Simulation summary

Formula & Symmetry & Case & Method & Remark & Result \\
\hline
CHCO(ads) → CH(ads) + CO(ads) on Pt(111) & - & - & optB88-vdW//rev-vdW-DF2 & the same calculation in rev-vdW-DF2 missed its lab check & forward activation barrier from the adsorbed reactant 0.79 eV \\
unsupported 4-cation-layer (111) slab cleaved from ferroelectric o-HfO$_{2}$ (Pca21) & - & spontaneous polarization along c, (1×2) supercell, 1 O²⁻/90 Å² shifted from the − face to the + face & r²SCAN+rVV10 & not checked against measurements & effective coordination number in cation layer 1, counted from the positively polarized surface 5.5; effective coordination number in cation layer 2, counted from the positively polarized surface 6.8; effective coordination number in cation layer 3, counted from the positively polarized surface 6.8; effective coordination number in cation layer 4, counted from the positively polarized surface 5.6 \\
InP & - & $\mathrm{La_{In}}$ center, neutral, defect concentration 1 × 10²⁰ cm⁻³ & r²SCAN + T-matrix and Boltzmann transport & this method missed its lab check & average inverse phonon lifetime due to defects at 0.5 THz 0.36 ns⁻¹; average inverse phonon lifetime due to defects at 1 THz 28 ns⁻¹; average inverse phonon lifetime due to defects at 1.5 THz 88 ns⁻¹; average inverse phonon lifetime due to defects at 2 THz 56 ns⁻¹; average inverse phonon lifetime due to defects at 3 THz 28 ns⁻¹ \\
bare NiSi(010), in the setting Pnma, whose b is the shortest axis & - & surface Si atom (bonded to 4 Ni and Si, and to C of the adsorbate; 0.1 Å above the adsorbate-free surface's top heavy atom) beside reacted EtCOOH (split into C3H5O (on Ni and Si) and OH (on Si)), coverage 0.89 per nm² & PBEsol ΔSCF on r²SCAN+rVV10 geometries & its lab check passed, but had no case like this; the thin slab distorts; the surface is metastable, as it has a lower form; other products may be lower & silicon 2p3/2 electron binding energy below the Fermi level after calibration against a single experimental peak 99.22 eV; Si 2p3/2 chemical shift referenced to the substrate's own Si 2p3/2 line -0.54 eV \\
wurtzite ZnO & P63mc & Ga migration by the vacancy mechanism, path: the lowest for long-range travel within one plane, on Zn's site, paired with a vacancy of Zn, charge -1 & HSE06 & a rival form or path lies close; not checked against measurements & lowest eigenvalue of the saddle-point elastic dipole tensor relative to the orientation-averaged ground state (positive for lattice expansion) -11.8 eV; intermediate principal component of the activation elastic dipole, saddle point minus orientation-averaged ground state (positive if it expands the crystal) -4.9 eV; maximum eigenvalue of the elastic dipole difference P$_{saddle}$ − ⟨P$_{gs}$⟩, with ⟨ ⟩ the average over orientations (positive = expansive) -0.8 eV \\
amorphous In-Ga mixed oxide with a molar In-to-Ga ratio of 3:1 & - & O atom (bonded to 2 In and 1 Ga; 3.44 Å from the defect) (the higher in shift of 2 such) at an O vacancy (charge 0; the missing O was bonded to 1 In and 2 Ga; nearest metals Ga at 2.0 Å, In at 2.0 Å, Ga at 2.7 Å, Ga at 3.2 Å and In at 3.5 Å) & r2SCAN & not checked against measurements; a learned potential made the glass; with the core hole its sign may differ & initial-state ΔBE(O 1s) vs. the O mean in the defect-free film -0.23 eV; change in the atom's initial-state O 1s binding energy on introducing the defect 0.03 eV \\
InGaZnO$_{4}$ in the amorphous state & - & O atom (neighbours Ga at 1.82 Å (which has 4 O), Zn at 1.95 Å (4 O), Zn at 1.98 Å (4 O), In at 2.48 Å (5 O)), quenched sample no. 4, free of defects, convolved with a 1 eV broadening function, energies calibrated on the observed peak of ZnO & LAK with a full core hole on r²SCAN geometries & not checked against measurements; a learned potential made the glass & X-ray absorption cross-section σ at O K-edge peak 1 of 3 1.00 Mb; X-ray absorption cross-section σ at the 2nd of 3 O K-edge peaks 0.75 Mb; σ$_{peak}$ (O K-edge XAS, peak 3 of 3) 0.58 Mb \\
H-terminated Si(001)-(2×1) apart from the reaction site, with one subsurface C atom directly below the reaction site & - & reaction SiHCl3(g) → SiHCl2* + Cl* (dissociative adsorption) at the two atoms of one dimer (bare Si and bare Si), surface cell area 2.36 nm² & rev-vdW-DF2//r²SCAN+rVV10 & r2SCAN+rVV10 missed its lab check on barriers & barrier height referenced to the adsorbed state 0.18 eV; transition state energy with respect to the isolated reactants -0.24 eV; reverse activation barrier E$_{a}$(rev) 2.20 eV; overall kinetic barrier (largest cumulative energy climb between any state and a later one) 0.18 eV \\
gaseous Zn(SiMe3)⁻ & - & singlet, anion of: (trimethylsilyl)zinc & ωB97X-D3(BJ) & - & Zn partial atomic charge (Hirshfeld) -0.44 e; Hirshfeld charge on the trimethylsilyl ligand -0.56 e \\
aqueous cleavage of the Si-O bond of Si(OH)3-OAs(OH)2 (a cluster model of arsenic-doped oxide) by HF with H3O⁺ & - & associative alternative to the most favorable pathway found, 1 M etchant as a preformed complex, 3 added explicit waters & ωB97M-V/C-PCM//B3LYP-D4 & this method missed its lab check & Gibbs free energy of activation ΔG‡ at 25 °C for the greatest climb from the reactants or any previously reached minimum 53.9 kJ/mol \\
reaction Ru(acac)2(CO)* → Ru(acac)2* + CO* on Al-terminated RuAl(100) & - & acac: acetylacetonate & optB88-vdW//rev-vdW-DF2 & this method puts whole depositions too far uphill & reaction energy with each species adsorbed separately 0.85 eV \\
carbon-doped oxide (SiCOH) with two CH3 for every three Si (amorphous Si$_{27}$C$_{18}$O$_{45}$H$_{54}$ model) & - & reaction Si-O + HCl → Si-Cl + H-O of one molecule with one Si-O bond, transition state of attack on Si bonded to 3 O and 1 C at one representative 1.62 Å bond, displacing O bonded to 2 Si at 150° to that bond & r²SCAN+rVV10 & the glass is a bond-switching model & Si–O distance (attacked atom to leaving atom) 2.01 Å; distance between the attacked Si and the Cl of the molecule 2.25 Å; distance between the attacking molecule's chlorine and the transferring hydrogen 2.31 Å; O(leaving)–H(transferred) distance 0.98 Å \\